{"compound": "MgSiO₃ (100)", "space_group": "No. 12", "system": "15.6 Å slab", "method": "DFT-PBE", "average nearest-neighbor distance [angstrom]": 1.786, "height difference between the highest and lowest nuclei in the film [angstrom]": 14.51, "minimum atomic pair distance r_min [angstrom]": 1.630}
{"compound": "TiVFe₂ (110)", "space_group": "No. 123", "system": "4.1 Å slab", "method": "DFT-PBEsol", "remark": "doubtful", "degree of spin polarisation around EF [%]": -18.74, "largest local spin magnetic moment μ_spin [μ_B]": 0.593}
{"compound": "Li₃BaGaTe₄", "space_group": "No. 215", "system": "neutral antisite Te on the Li sublattice, 36-atom cell, μi = μi(pure element)", "method": "SevenNet-0 (machine-learned potential)", "E_form [eV]": 1.40}
{"compound": "BiSeCl (010)", "space_group": "No. 62", "system": "4.2 Å slab", "method": "DFT (LDA)", "remark": "doubtful: it includes the strain energy of another functional's geometry", "γ_surf [J/m^2]": 0.30}
{"compound": "Ag₂CO₃", "space_group": "No. 11", "system": "neutral Ag interstitial, calculated in a cell of 36 atoms", "method": "DFT-PBEsol", "maximum host-atom displacement Δr_max [angstrom]": 1.015}
{"compound": "Co2NiSi6", "space_group": "Immm", "system": "(100) surface, 7.6 Å film", "method": "DFT-PBE", "electronic density of states near the Fermi level (within about 0.2 eV) [states/eV per atom]": 0.543}
{"compound": "dhcp Co", "space_group": "P63/mmc", "system": "(0001) surface, 6.1 Å film", "method": "DFT-PBE", "γ_surf [J/m^2]": 2.16, "measured": "Co (Fm-3m): mean surface energy 2.282 J/m² (high temperature, near melting point)"}
{"compound": "CsCNO (100)", "space_group": "No. 62", "system": "11.7 Å slab", "method": "DFT-PBEsol", "γ_surf [J/m^2]": 0.10}
{"compound": "ScGaAl2O6", "space_group": "R3", "system": "Ge substituting for Ga, 1 in 4", "method": "DFT-PBEsol", "length of lattice vector a [angstrom]": 5.003, "unit-cell edge length c [angstrom]": 13.22, "mean dopant-site bond length (CN = 6) [angstrom]": 2.076, "relative change in mean atomic volume [%]": 0.789}
{"compound": "elpasolite Cs₂KScCl₆ (110)", "system": "11.7 Å slab", "method": "PET-OMat-S (machine-learned potential)", "γ_surf [J/m^2]": 0.16}
{"compound": "CdZnO₂ (010)", "space_group": "No. 26", "system": "18.2 Å slab", "method": "DFT (LDA)", "CBM depth below vacuum [eV]": 5.57}
{"compound": "KNa₂TaNb₂O₉", "space_group": "No. 6", "method": "MACE-MPA-0+D3(BJ) (machine-learned potential)", "highest Gamma-point phonon wavenumber of the calculated cell [1/cm]": 907.0, "alloy formation enthalpy from the Amm2 parent compounds K₃TaNb₂O₉ and Na₃TaNb₂O₉ [meV atom⁻¹]": -0.692}
{"compound": "Sc₂PdPtSb₂", "space_group": "No. 115", "method": "MACE-MPA-0 (machine-learned potential)", "shear modulus (VRH average) [GPa]": 43.19, "polycrystalline Young's modulus (Hill) [GPa]": 113.8, "alloy formation enthalpy from the F-43m parent compounds ScPdSb and ScPtSb [meV atom⁻¹]": 2.042, "Poisson's ratio (Voigt–Reuss–Hill average)": 0.318, "speed of sound (longitudinal, polycrystalline) [km s⁻¹]": 4.454, "polycrystalline transverse sound velocity [km s⁻¹]": 2.303}
{"compound": "Pb₂SiGeO₈", "space_group": "No. 6", "method": "PW91", "effective mass of electrons [mₑ]": 0.28}
{"compound": "C₂GeSi₅ (010)", "space_group": "No. 8", "system": "14.2 Å slab", "method": "DFT-PBE", "calculated electronic band gap [eV]": 0.00}
{"compound": "Ga₆Se₅S", "system": "isolated sheet", "method": "DFT (LDA)", "remark": "doubtful", "CBM depth below vacuum [eV]": 3.71}